{"compound": "second transition state in the aqueous cleavage of the Ge-Ge bond of GeH2(GeH3)-GeH3 (a cluster model of germanium) by water (helped by ethylenediamine)", "system": "3 further explicit waters, etchant at 1 mol/L, direct path with no adduct; at this point: H transfer", "method": "ωB97M-V/SMD//B3LYP-D4", "IAO partial charge of the central Ge [e]": 0.66, "intrinsic atomic orbital (IAO) charge of the departing germanium [e]": -0.04}
{"compound": "second intermediate in the aqueous cleavage of the Si-Si bond of SiH2(SiH3)-SiH3 (a cluster model of silicon) by HO2⁻ (keeping its O-O bond)", "system": "3 further explicit waters, etchant at 1 mol/L, associative path; at this point: with the bond broken and a new group on the center", "method": "ωB97M-V/SMD//B3LYP-D4", "IAO partial charge of the central Si [e]": 0.83, "intrinsic atomic orbital (IAO) charge of the departing silicon [e]": -0.20, "WBI of the newly formed Si–O bond": 0.67}
{"compound": "H_i in a melt-quenched a-InGaZnO4 model, dT/dt = -3 K/ps during the quench", "system": "charge state -1, H–Zn bonds 1.81 and 1.97 Å, H–Ga bond 2.03 Å, shortest H–O distance 2.54 Å", "method": "r²SCAN", "remark": "a learned potential made the glass; this method's wavenumbers just missed their lab check", "highest H vibrational frequency in the harmonic approximation [1/cm]": 1195, "q_Bader(H) [e]": -0.50}
{"compound": "bare molybdenum(110)", "system": "reaction MoCl5 → MoCl4* + Cl* at a full inhibitor layer of hexafluoroacetylacetone (enol) (bound by Hhfac → C5HO2F6* + ½ H2; 2.6 per nm²), less one molecule per cell,, supercell area 1.54 nm², p_gas = 10 Pa", "method": "transition-state theory on rev-vdW-DF2//r²SCAN+rVV10", "remark": "not checked against measurements; an upper limit; with estimated vibrations", "lg of the reactive collision probability at the surface at 400 °C": 0.0}
{"compound": "bare copper(111)", "system": "reaction MoCp2H2 → MoH2(C5H5)* + C5H5* (MoCp2H2 = bis(cyclopentadienyl)dihydridomolybdenum), simulation cell cross-section 0.88 nm²", "method": "rev-vdW-DF2//r²SCAN+rVV10", "remark": "not checked against measurements", "reaction energy to the adsorbed products relative to the separated reactants (annealed surface) [eV]": -0.66}
{"compound": "clean (0001) surface of ruthenium", "system": "Br atom (bonded to H, and to Ru of the surface) of intact adsorbed HBr, adsorbed at a surface density of 0.99 × 10¹⁴ per cm²", "method": "r²SCAN+rVV10", "remark": "at best metastable, as a reacted form is lower", "d(Br–H) [angstrom]": 1.44, "Br–Ru bond length to the surface [angstrom]": 2.63, "vertical distance above the highest heavy atom of the adsorbate-free surface [angstrom]": 2.7}
{"compound": "zinc-blende AlP", "space_group": "F-43m", "system": "Mo on Al's site, charge +1, 2 unpaired electrons", "method": "HSE06 (partly with r²SCAN force constants) + T-matrix", "remark": "not checked against measurements; the defect's scattering is probably a little low; a weak resonance can come from the cell's size; leaves out scattering by the defect's spin or reorientation", "resonance frequency for phonon scattering [THz]": 2.7}
{"compound": "formation of the H2O⁺/InCl3⁻ ion pair in electron collisions with free InCl3(OH2) molecules", "method": "r²SCAN-D4//ωB97X-D3(BJ)", "remark": "not checked against measurements", "reaction threshold energy from thermochemistry at 0 K [eV]": 10.65}